Simulation summary

Crystal & Space group & Case & Functional & Remark & Defect formation energy [eV] \\
\hline
Fe-Rh-Ni compound FeRhNi$_{6}$ & P-6m2 & neutral Ni vacancy defect (site 2 of 2), 24-atom cell, from the pure elements & hybrid DFT (HSE06) & doubtful: it includes the strain energy of another functional's geometry & 0.95 \\
SiGe & R3m & neutral Si vacancy (site 1 of 8), 48-atom cell, Si-rich & hybrid DFT (HSE06) & doubtful: it includes the strain energy of another functional's geometry & 3.06 \\
In$_{4}$AsSb$_{3}$ & Pmm2 & neutral As vacancy defect, 32-atom cell, from the pure elements & DFT (PBEsol) & - & 2.31 \\
scandium aluminum nitride Sc$_{3}$AlN$_{4}$ & P2/m & neutral N vacancy defect (site 6 of 6), 32-atom cell, from the pure elements & LAK & doubtful: it includes the strain energy of another functional's geometry & 4.46 \\
Mn6GeSi & P4/mmm & neutral Mn vacancy (next to 4 Ge and 8 Mn), 32-atom cell, from the pure elements & r2SCAN+rVV10 & doubtful: the cells may be in different spin or electronic states, so their differences needn't come from the stated change & 1.44 \\
W2Mo2STe7 & P1 & neutral Mo interstitial, 24-atom cell, from the pure elements & SevenNet-0 (machine-learned potential) & doubtful: it includes the strain energy of another functional's geometry & 2.21 \\
TiSbTe & C2/m & neutral Sb antisite on the Ti site, 30-atom cell, from the pure elements & r2SCAN+D3(BJ) & doubtful: it includes the strain energy of another functional's geometry & 3.52 \\
potassium actinium chloride KAcCl$_{4}$ & P4/mmm & neutral K antisite on the Ac site, 24-atom cell, from the pure elements & MACE-MPA-0 (machine-learned potential) & - & 6.50 \\
silver manganese titanium sulfide AgMnTiS$_{4}$ & Imma & neutral Ti antisite on the Mn site, 28-atom cell, from the pure elements & hybrid DFT (HSE06) & doubtful: it includes the strain energy of another functional's geometry & -2.42 \\
Ag-Cu-Al compound Ag$_{2}$CuAl$_{4}$ & Imm2 & neutral Al vacancy defect (next to 5 Ag, 3 Al and 4 Cu), 35-atom cell, from the pure elements & DFT (r2SCAN) & - & 0.77 \\
Zr-Au-Ga compound ZrAuGa$_{2}$ & P4/mmm & neutral Au vacancy defect, 32-atom cell, from the pure elements & MS0 & doubtful: it includes the strain energy of another functional's geometry & 1.87 \\
Zr-Cu-Sn compound ZrCu$_{2}$Sn & P6$_{3}$/mmc & neutral Cu antisite on the Sn site, 32-atom cell, from the pure elements & DFT (r2SCAN) & - & 0.44 \\
Ga$_{4}$NP$_{2}$As & Pmm2 & neutral Ga vacancy defect (next to 4 P), 32-atom cell, from the pure elements & PET-MAD-S 1.6 (machine-learned potential) & - & 4.19 \\
Ce-Ni-Al compound CeNi$_{2}$Al$_{3}$ & P6/mmm & neutral Ce vacancy defect, 36-atom cell, from the pure elements & hybrid DFT (HSE06) & doubtful: it includes the strain energy of another functional's geometry & 5.36 \\
NbNa$_{3}$S$_{2}$Se$_{2}$ & Fmm2 & neutral Nb vacancy defect, 32-atom cell, from the pure elements & MACE-MPA-0+D3(BJ) (machine-learned potential) & - & 3.78 \\
LiYS2 & I41/amd & neutral Y vacancy, 32-atom cell, from the pure elements & DFT (PBEsol) & doubtful & 9.51 \\
Cu-Al compound Cu$_{4}$Al$_{3}$ & R-3 & neutral H interstitial, 28-atom cell, Al-rich & PET-OMat-S (machine-learned potential) & - & 1.08 \\
Zn$_{3}$Cd$_{5}$SSe$_{7}$ & R3m & neutral Zn vacancy defect (site 3 of 3), 48-atom cell, from the pure elements & DFT (PBEsol) & - & 3.35 \\
titanium aluminum arsenide Ti$_{6}$AlAs$_{2}$ & P31m & neutral As vacancy defect, 27-atom cell, from the pure elements & DFT (r2SCAN) & - & 4.58 \\
Sc$_{3}$GeN$_{2}$ & P6$_{3}$/mmc & neutral N self-interstitial, 36-atom cell, from the pure elements & DFT (LDA) & doubtful: it includes the strain energy of another functional's geometry & -0.81 \\
scandium hafnium nitride ScHf$_{5}$N$_{6}$ & C2/m & neutral Sc antisite on the Hf site (site 1 of 3), 36-atom cell, from the pure elements & PET-MAD-S 1.6 (machine-learned potential) & - & -0.98 \\
barium iridium oxide Ba$_{2}$IrO$_{6}$ & Fm-3m & neutral Ba vacancy defect, 72-atom cell, from the pure elements & DFT (PBEsol) & - & 8.22 \\
Mg$_{4}$STe$_{3}$ & Pmm2 & neutral Te antisite on the S site, 32-atom cell, from the pure elements & r2SCAN+D3(BJ)-ATM+SOC & doubtful: it includes the strain energy of another functional's geometry & 1.12 \\
Rh$_{4}$Sr$_{2}$GeSb$_{3}$ & P-4m2 & neutral Rh vacancy defect (site 1 of 3), 30-atom cell, from the pure elements & hybrid DFT (HSE06) & doubtful: it includes the strain energy of another functional's geometry & 1.39 \\
Al$_{2}$Ga$_{2}$N$_{3}$As & Cm & neutral As antisite on the Ga site (site 3 of 4), 32-atom cell, from the pure elements & hybrid DFT (HSE06) & doubtful: it includes the strain energy of another functional's geometry & 2.37 \\
Sc3Ir3Ge2Si & P31m & neutral Ir vacancy, 27-atom cell, from the pure elements & optB88-vdW & doubtful: it includes the strain energy of another functional's geometry & 2.36 \\
Y-Ag-Zn-Al compound Y$_{2}$AgZn$_{4}$Al$_{3}$ & P-4m2 & neutral Zn vacancy defect (site 3 of 3), 30-atom cell, from the pure elements & DFT (PBEsol) & doubtful & 0.93 \\
Sr$_{2}$CuO$_{2}$Cl$_{2}$ (strontium copper oxychloride) & I4/mmm & neutral Cl vacancy defect, 35-atom cell, from the pure elements & hybrid DFT (HSE06) & doubtful: it includes the strain energy of another functional's geometry & 2.71 \\
La-Rh-Al compound LaRhAl$_{5}$ & P4/mmm & neutral La antisite on the Rh site, 28-atom cell, from the pure elements & DFT (PBEsol) & doubtful: a label or description may not fit the structure that was computed & 3.75 \\
La3PSe2 & Immm & neutral La vacancy (site 1 of 2), 30-atom cell, from the pure elements & DFT (PBEsol) & - & 3.34 \\
zirconium palladium arsenide ZrPdAs & P6$_{3}$/mmc & neutral Zr vacancy defect (site 2 of 2), 36-atom cell, from the pure elements & rMS-RPBEl & doubtful: it includes the strain energy of another functional's geometry & 2.87 \\
Nb$_{2}$SC MAX phase & - & neutral He interstitial, 32-atom cell, from the pure elements & DFT (PBEsol) & - & 3.17 \\